Calculated properties

Within MACE-MPA-0 (machine-learned potential), Ga2CuIr2VTi2 [P-4m2, #115] is found to have an E_f of -0.6 eV atom⁻¹.
CuScSrTe3 [Cmcm, #63] was studied in PET-OMAD-S (machine-learned potential), where its E_f equals -1.1 eV atom⁻¹.